compound, space group, system, functional, thermoelectric power from the band structure alone for 10¹⁹ electrons/cm³ at 900 K [μV K⁻¹], conductivity effective mass m*_c for 10¹⁹ cm⁻³ n-type doping at 900 K [m0], N_v*K* for 10¹⁹ electrons/cm³ at T = 900 K, power factor S²σ at optimal electron doping at 900 K for a relaxation time of 10 fs [μW/(cm K²)], best-axis power factor S²σ at optimal electron doping at 900 K for a relaxation time of 10 fs [μW/(cm K²)], n-type power factor anisotropy at 900 K (best-axis peak over worst-axis value at the same doping)
BeMgP₄Si₂, I4̄, "temperature: 900, bands: hse06, doping: 19", "Boltzmann transport at a constant relaxation time (r²SCAN's bands fitted to HSE06's, with spin-orbit coupling)", -380, 0.41, 1.9, 48.5, 53.1, 1.4